{"formula": "YMgFe intermetallic", "sg": "Cmcm", "xc": "DFT (r2SCAN)", "maximum spin moment within an atomic sphere [Bohr magnetons]": 2.60}